According to r2SCAN meta-GGA, tetragonal EuBi<sub>3</sub>V<sub>4</sub>O<sub>16</sub> (P-4m2, No. 115) has a spontaneous magnetization of 0.20 T. According to r2SCAN meta-GGA, cubic RhPdCuGe (F-43m, No. 216) has a density of states at the Fermi level of 0.60 per eV per atom. According to r²SCAN shifted to the HSE06 gap + SOC, tetragonal Rb<sub>3</sub>Pb<sub>2</sub>I<sub>2</sub>Br<sub>5</sub> (I4/mmm, No. 139) has a n<sub>⊥c</sub> (λ = 589 nm) of 2.25 and an index of refraction for c-polarized light (589 nm) of 2.30. At the r2SCAN meta-GGA level, orthorhombic CaCuZn<sub>3</sub> (Cmcm, No. 63) shows a 3d orbital population per Cu atom (occupied states) of 9.8, an E<sub>F</sub>-referenced center of mass of the occupied Cu 3d partial DOS of -3.26 eV, a 3d orbital population per Zn atom (occupied states) of 10 and an E<sub>F</sub>-referenced center of mass of the occupied Zn 3d partial DOS of -7.54 eV. According to r2SCAN meta-GGA, LiSr2Fe2N3 (C2/c) has a separation of the two highest valence bands in the VBM spin channel of 0.84 eV. At the r2SCAN meta-GGA level, TaCo4Rh (F-43m) shows a net spin moment of 1.20 μ_B/atom. At the HSE06 hybrid DFT level, CuC5NH5Cl3 (P-1) shows a max abs(m) in Cu atomic spheres of 0.65 μ_B. At the r²SCAN+rVV10 level, trigonal Tl<sub>4</sub>Nb<sub>2</sub>O<sub>7</sub> (P-3m1, No. 164) shows a volume of 19.7 Å3/atom. According to r²SCAN+rVV10, monoclinic C<sub>6</sub>H<sub>8</sub>N<sub>2</sub> (P2<sub>1</sub>/c, No. 14) has a formation energy from the elements of -0.06 eV atom⁻¹. According to r2SCAN meta-GGA, cubic ScCoIrIn (F-43m, No. 216) has an elastic constant C<sub>11</sub> of 201 GPa, an elastic constant C<sub>12</sub> of 117 GPa and an elastic constant C<sub>44</sub> of 91.8 GPa. At the r2SCAN meta-GGA level, Mg2Ni3Sn3 (P63/mcm) shows an abs. cross section per particle volume (small sphere in water, 400–700 nm) of 15 μm²/μm³ and an abs. cross section per particle volume (small sphere in water, 700–1350 nm) of 5.2 μm²/μm³. According to r2SCAN meta-GGA, orthorhombic Ca<sub>4</sub>NH<sub>5</sub> (Immm, No. 71) has a density of states effective mass for electrons of 1.1 m0, an electron effective density of states (Nc) at 300 K of 2.8e+19 cm⁻³, an energy separation between the two lowest conduction bands of 1.60 eV, an effective mass (holes) of 9.7 m0, a valence-band density-of-states effective mass of 27 m0 and a N<sub>v</sub> at 300 K of 3.4e+21 cm⁻³. According to r²SCAN+rVV10 shifted to the HSE06 gap, monoclinic ZrSe<sub>3</sub> (zirconium triselenide) (P2<sub>1</sub>/m, No. 11) has a long-wavelength refractive index of 3.09, an ε<sub>inf</sub> of 9.57, a real part of the complex refractive index at 589 nm of 3.77, an optical anisotropy Δn in the long-wavelength limit of 0.598, a double refraction for 589 nm light of 0.862 and a direct absorption onset at α = 1 μm⁻¹ of 1.64 eV. According to r2SCAN meta-GGA, MgAg5Zn4 (P4/mmm) has a resistivity × MFP, worst axis of 11.6 ×10⁻¹⁶ Ω m². According to HSE06 hybrid DFT, tetragonal NaNiGaF<sub>6</sub> (P4<sub>2</sub>nm, No. 102) has a theoretical smallest direct gap of 6.46 eV. According to r2SCAN meta-GGA, orthorhombic LaCrB₄ (Pbam) has a magnitude of e²qQ/h at the Cr site of 9.79 MHz and a highest Cr NQR frequency of 4.92 MHz.